Q: What does PBEsol give for Hg3 Se2 Sn2 Te3 (No. 12)?
A: The elastic Debye temperature is 163.6 K.